Fe4Os3RuSn4Zr4 [P-43m] | PET-OMat-S (machine-learned potential) | mixing enthalpy with respect to P-43m ZrRuFeSn and P-43m ZrOsFeSn -1.495 meV/atom | ν (Hill average) 0.276 | longitudinal wave speed cL in a polycrystal 5.194 km s⁻¹ | vt (polycrystal) 2.889 km s⁻¹ | Debye temperature ΘD from the average sound velocity 378.1 K